First-principles data

Compound, Space group, Method, Formation energy per atom [eV atom⁻¹]
Ca2Ga2TeO8, C2/m, r2SCAN, -2.22